Simulation summary

When In substituting for Sr in BiSrCs in P4/nmm, no. 129 (site fraction 1/8) is calculated with r2SCAN (remark: doubtful: the moment doesn't fit the electron count, so bands are partly filled on this k-mesh), the total magnetic moment per cell is 0.500 μB and the highest spin moment of any atom is 0.054 μB.

We ran MGGAC on Rh substituting for Te in InSiTe$_3$ in P$\bar{3}$1m, no. 162 (site fraction 1/18) and found that its total magnetic moment per cell is 0.994 μB and its highest spin moment of any atom is 0.682 μB.

When P substituting for S (site 3 of 5) in Zn$_4$Mg$_4$S$_5$Te$_3$ in P3m1, no. 156 (site fraction 1/15) is calculated with r2SCAN (remark: doubtful), the total magnetic moment per cell is 0.250 μB and the highest spin moment of any atom is 0.041 μB.

When a neutral vacancy on the Mg sublattice in ZnMgO$_2$ in P6$_3$mc, no. 186 (32-atom host supercell) is calculated with PBEsol, the total magnetic moment per cell is 1.999 μB and the highest spin moment of any atom is 0.392 μB.

When Zr substituting for Fe in rhombohedral BiFeO3 in R3c (1 in 8) is calculated with r2SCAN+rVV10, the total magnetic moment per cell is 4 μB and the highest spin moment of any atom is 3.879 μB.

We ran N12 on Sb substituting for Se in Cd$_3$MgS$_2$Se$_2$ in Amm2, no. 38 (site fraction 1/8) (remark: doubtful) and found that its total magnetic moment per cell is 0.335 μB and its highest spin moment of any atom is 0.065 μB.

We ran r2SCAN+rVV10 on Bi substituting for Zn in defect chalcopyrite zinc gallium selenide (site fraction 1/5) and found that its total magnetic moment per cell is 1 μB and its highest spin moment of any atom is 0.282 μB.

We ran PBEsol on Se substituting for O in NiCa$_4$O$_6$ in R$\bar{3}$c, no. 167 (site fraction 1/24) and found that its total magnetic moment per cell is 2 μB.

We ran HISS on Zn substituting for Pt in L12 Pt$_3$Mn (site fraction 1/24) (remark: doubtful) and found that its total magnetic moment per cell is 41.12 μB.

We ran LDA on a neutral vacancy on the Al sublattice in a sheet of AlSCl (36-atom host supercell) (remark: doubtful) and found that its total magnetic moment per cell is 3 μB.

When In substituting for Ti (site 2 of 2) in AgCrTiS4 in P2 (1 in 4) is calculated with r2SCAN (remark: doubtful: the moment doesn't fit the electron count, so bands are partly filled on this k-mesh), the total magnetic moment per cell is 11.3 μB and the highest spin moment of any atom is 2.833 μB.

When Ti substituting for Y in MoY$_3$O$_6$ in R$\bar{3}$, no. 148 (with 8.33% titanium) is calculated with r2SCAN (remark: doubtful), the total magnetic moment per cell is 11 μB and the highest spin moment of any atom is 1.954 μB.